Calculated properties

[DFT (r2SCAN)] CsTaW2N6 [I4_1/a], (100) face: surface energy = 0.74 J m⁻²
[r²SCAN+rVV10] Zn2GeSe4 [I-42m]: theoretical band-gap energy = 1.99 eV